Calculated properties

HSE06 hybrid DFT predicts that the (100) surface of Pb7S3Se4 (C2/m) (8.6 Å slab) has a calculated band gap of 0.97 eV.

HSE06 hybrid DFT gives In2Al2GaP3S3 (Pmm2) a calculated band gap of 2.30 eV.

HSE06+D3 predicts that a sheet of CdAlCl4 (P-1) (1 layer) has a calculated band gap of 3.97 eV.

HSE06 hybrid DFT predicts that the (11-20) surface of AuGa (P63/mmc) (9.6 Å film) has a calculated band gap of 0.00 eV. In experiments on bulk AuGa (B31), the band gap is 0 eV (a metal, no gap).

DFT (PBEsol) gives the (11-20) surface of B4PAsSb2 (R3m) (8.7 Å slab) a calculated band gap of 0.19 eV.

HSE12s predicts that the (100) surface of MgCd4S3Te2 (I-4m2) (6.5 Å film) has a calculated band gap of 2.04 eV.

r2SCAN meta-GGA predicts that the V-Cr-W compound VCr5W2 (C2) has a calculated band gap of 0.00 eV.

HSE12 gives a sheet of 1T-Ta2CS2 (P-3m1) (1 layer) a calculated band gap of 0.00 eV.

HSE06 hybrid DFT gives the (010) surface of BaPbHgO2Br2 (Cm) (8.2 Å slab) a calculated band gap of 3.92 eV.

HSE06+D3(BJ) predicts that HfTeSCl2 (Cm) has a calculated band gap of 1.20 eV.

HSE06 hybrid DFT predicts that the (010) surface of KGeF3 (P21/m) (11.2 Å film) has a calculated band gap of 5.43 eV.

HSE06 hybrid DFT predicts that C11b HfPd2 has a calculated band gap of 0.00 eV.

r2SCAN+SOC gives the Ca-Pt-Au-Al compound CaPtAuAl2 (P4/nmm) a calculated band gap of 0.00 eV.

r2SCAN meta-GGA gives an atomically thin sheet of BiScTe3 (bismuth scandium telluride) (R3m) (2 monolayers) (remark: doubtful) a calculated band gap of 0.24 eV.

HSE03 gives the (110) surface of YHf4Ru5 (P4/mmm) (4.6 Å film) a calculated band gap of 0.00 eV.

HSEsol predicts that the (010) surface of Ta-Ru compound TaRu (Cmmm) (10.1 Å slab) has a calculated band gap of 0.00 eV.

HISS+SOC gives the (100) surface of Hf-Ni-Zn compound Hf2Ni2Zn3 (C2/m) (8.2 Å slab) a calculated band gap of 0.00 eV.

HSE06 hybrid DFT predicts that the Ta-Au-Al compound Ta2AuAl (P4mm) has a calculated band gap of 0.00 eV.

HSEsol gives Na2CdSiS4 (I-42m) a calculated band gap of 3.63 eV.

HISS predicts that a sheet of TaPt2S2Se4 (Cm) (2 layers) has a calculated band gap of 0.00 eV.

HSE06 hybrid DFT predicts that a slab model of the (110) surface of Ta-Mo-Co compound Ta5Mo4Co (≈9 Å thick, Co → Pt substitution at the outermost Co sites) has a calculated band gap of 0.00 eV.

HSEsol+SOC gives a sheet of SnAs (R3m) (3 layers) a calculated band gap of 0.55 eV.

optB86b-vdW predicts that the (101) surface of Y-Au-Bi compound YAuBi2 (P4/nmm) (8.3 Å slab) has a calculated band gap of 0.00 eV.

r2SCAN meta-GGA predicts that the (001) surface of Sr-Au-Cu compound Sr3Au4Cu2 (C2/m) (8.4 Å slab) has a calculated band gap of 0.00 eV.

HISS gives Fe6InGaB (iron indium gallium boride) (P-6) a calculated band gap of 0.00 eV.

HSE06 hybrid DFT gives the (100) surface of YPdAs (yttrium palladium arsenide) (Pnma) (13.9 Å slab) a calculated band gap of 0.00 eV.

OFR2 predicts that Zn4SeTe2S (P1) has a calculated band gap of 1.11 eV.

SCAN+rVV10 gives a sheet of WSnS4 (C2/m) (1 layer) a calculated band gap of 0.00 eV.

HSE06+D3(BJ) predicts that an atomically thin sheet of HfV2SnS8 (hafnium vanadium tin sulfide) (Pm) (1-layer) (remark: doubtful) has a calculated band gap of 0.24 eV.

DFT-LDA gives the (11-20) surface of RbNaTlBi (R3m) (5.3 Å film) a calculated band gap of 0.58 eV.

PBEsol+DMFT predicts that the (110) surface of Y2NiF8 (yttrium nickel fluoride) (C2/m) (11.0 Å slab) has a calculated band gap of 7.67 eV.

HSE06 hybrid DFT gives the Y-Ru-Sn compound YRuSn3 (I4mm) a calculated band gap of 0.00 eV.